When CdZn$_4$S$_2$Se$_3$ in I-4m2, no. 119 is calculated with DFT (PBEsol), the elastic Debye temperature is 272.8 K. When Ba$_2$IrO$_4$ in I4/mmm, no. 139 (using the Sr$_2$IrO$_4$ cell parameters) is calculated with SevenNet-l3i5 (machine-learned potential), the elastic constant C44 is 23.92 GPa, the Poisson's ratio (Hill average) is 0.372, the longitudinal speed of sound in a polycrystal is 5.396 km/s, the transverse speed of sound in a polycrystal is 2.439 km/s and the elastic Debye temperature is 337.7 K. When Cs$_3$SbF$_6$ in R3, no. 146 is calculated with DFT (PBEsol) (remark: doubtful), the hole mass (harmonic mean over directions) is 4.014 m_e. We ran LAK on CdPb$_3$S$_3$Se in R3m, no. 160 (using the MgPb$_3$S$_3$Se cell parameters) and found that its computed band gap is 1.06 eV. When Ti2CuAl2 in I4mm (+2% biaxial strain in the (001) plane, other dimensions held) is calculated with DFT (PBEsol), the density of states within about 0.2 eV of the Fermi level is 0.693 states/eV per atom, the energy relative to the unstrained cell is 9.423 meV/atom and the mean in-plane stress, positive in tension is 5.111 GPa. We ran rigid-ion Morse (force field) on ordered Mg$_{0.5}$Zn$_{0.5}$O in Cm, no. 8 (+0.8% equibiaxial strain in (001)) and found that its energy relative to the unstrained cell is 0.709 meV/atom and its mean in-plane stress, positive in tension is 1.198 GPa. We ran DFT (PBEsol) on TaSi4C5 in P3m1 and found that its lowest optical phonon at the zone centre (negative if imaginary) is 27.27 cm⁻¹. When CdMnSe$_2$ in Cm, no. 8 is calculated with DFT (r2SCAN), the volume is 27.0 Å³/atom. We ran GW (G0W0 from r²SCAN) on Cd$_4$SSe$_2$Te in Amm2, no. 38 (under an applied pressure of 4 GPa) and found that its computed smallest direct gap is 1.220 eV. We ran DFT (r2SCAN) on Sc4Sb2SiP in P-3m1 and found that its bulk modulus is 79 GPa. We ran DFT (PBEsol) on Co$_2$FePtNi$_2$ in P4mm, no. 99 and found that its volume is 11.5 Å³/atom. When chalcopyrite MgSiAs2 in I-42d (-1.5% biaxial strain in the (100) plane) is calculated with r²SCAN0, the onset of strong absorption (10 per μm) is 3.717 eV, the reflectance at 589 nm is 24.07 %, the refractive index at 589 nm is 2.927, the extinction coefficient at 589 nm is 0.000, the refractive index at 193 nm is 2.502 and the extinction coefficient at 193 nm is 2.644.